Simulation summary

LiMg₄Sb₂As in R-3m | DFT-r2SCAN | ΔHf: -0.63 eV per atom